Simulation summary

| Formula | Symmetry | System | Theory | Remark | Result |
|---|---|---|---|---|---|
| clean AlN(10-10) | - | surface N atom (bonded to 3 Al, and to Hf of the adsorbate; 0.2 Å above the adsorbate-free surface's top heavy atom; one of 2 alike) beside reacted HfCp(NMe2)3 (split into C9H17HfN2 (on Al and N) and C2H6N (on Al)), coverage 0.59 per nm² | r2SCAN ΔSCF on r2SCAN+rVV10 geometries | its lab check passed, but had no case like this; other products may be lower | N 1s BE (vs. E<sub>vac</sub> of the adsorbate-free surface, one-point calibration to experiment) 401.08 eV; nitrogen 1s core-electron binding energy shift (ΔCEBE) from the same level in the substrate -0.03 eV; initial-state part of BE(N 1s) − BE(substrate N 1s) 0.19 eV; final-state relaxation term in BE(N 1s) − BE(substrate N 1s) -0.22 eV |
| non-crystalline In-Zn oxide of metal composition In:Zn = 1:3 | - | O atom (neighbours Zn at 1.86 Å (which has 3 O), Zn at 1.95 Å (4 O), Zn at 2.02 Å (4 O), Zn at 2.12 Å (5 O); 2.69 Å from the defect) at an O vacancy (charge +2; the missing O was bonded to 1 In and 3 Zn; nearest metals Zn at 2.2 Å, Zn at 2.4 Å, Zn at 2.4 Å, In at 2.6 Å and Zn at 3.1 Å) | HSE06 ΔSCF on r2SCAN geometries | not checked against measurements; a learned potential made the glass; without the cell's charged background, about 0.2 eV higher per unit of positive charge | O 1s XPS binding energy shift vs. the mean over O atoms in the defect-free film 0.09 eV |
| clean (001) face of HfO<sub>2</sub> in the monoclinic phase | - | surface Hf atom (bonded to 4 O, and to N of the adsorbate; 0.6 Å below the adsorbate-free surface's top heavy atom) beside intact adsorbed SiMe3(NMe2), coverage 0.95 per nm² | PBEsol ΔSCF on r2SCAN+rVV10 geometries | its lab check passed, but had no case like this; the surface is metastable, as it has a lower form; a bond of the surface opens; less sure for a transition metal in a compound | hafnium 4f7/2 core-electron binding energy shift (ΔCEBE) from the same level in the substrate 0.04 eV |
| a 5-atom Mn cluster on a free monolayer of MoS2, with one top S in 16 missing | - | lowest form found, unreacted with the surface | rev-vdW-DF2 | the same calculation in r2SCAN+rVV10 missed its lab check; each separated part has a vacancy of its own; rests on an intact structure that is metastable against reacting with the surface | binding energy per atom relative to isolated adatoms (positive = bound) -0.85 eV; energy to remove one atom from the cluster as an isolated adatom -1.00 eV; energy required to break up into separate 3- and 2-atom clusters on the surface 0.17 eV |
| β-silicon nitride | P6<sub>3</sub>/m | complex of carbon substituting for nitrogen and antisite silicon on the nitrogen sublattice, charge +1, spin 1/2, on the N site with 3 Si at a mean 1.73 Å and the N site with 3 Si at a mean 1.73 Å, about C1 symmetry, nucleus: Si with 3 N at 1.69 to 1.70 Å and 1 Si at 2.32 Å, 2.32 Å from the atom with the most spin | DD-PBE0 on HSE06 geometries | this charge is never the stable one | Voronoi atomic spin population ρ 0.181 electrons |
| a single F adatom on bare rutile TiO2(110) | - | - | transition-state theory on r2SCAN+rVV10 | this method missed its lab check on barriers; it may desorb before it hops; the search for paths was incomplete; a saddle lies slightly off the traced path; may depend on the cell and k-mesh; depends on the slab's thickness | hopping rate per path in the easiest direction at 25 °C 1e-09 s⁻¹; hopping rate per path in the easiest direction at 100 °C 2.3e-05 s⁻¹; hopping rate per path in the easiest direction at 250 °C 2.1 s⁻¹; hopping rate per path in the easiest direction at 400 °C 1200 s⁻¹ |
| a shorted capacitor of polar (Pca21) HfO2 (001) between Mo(110) electrodes | - | 8 cation planes thick, bcc Mo strained to fit the film, abrupt single-domain model, polarization counted from cubic fluorite, with 1/2 H added for each outermost cation at its top interface, polarized away from the top interface | TASK on r2SCAN+rVV10 geometries | not checked against measurements | out-of-plane electric field E<sub>film</sub> (negative if opposed to the polarization P) 3.3 MV/cm |
| SiCl<sub>3</sub>CH<sub>2</sub>CHCH<sub>2</sub>* → SiCl<sub>2</sub>CH<sub>2</sub>CHCH<sub>2</sub>* + Cl* on Co/Si-terminated CoSi<sub>2</sub>(110) | - | - | rev-vdW-DF2 | not checked against measurements | reaction energy with each species adsorbed separately -0.99 eV |